The recoil ejection of O from the surface of bare monoclinic ZrO2(-111) (kick 50° from the outward normal at a random open azimuth to the O atom, which has 2 O-Zr bonds to the surface and is outermost, 1.33 nm² cell at 0 K) was studied in DFT-r2SCAN, where its mean length of its O-Zr bonds to the surface (before the kick) equals 1.98 Å, its Bader charge of the kicked O (before the kick) equals -1.20 e and its mean Bader charge of the Zr bonded to it (before the kick) equals 2.62 e.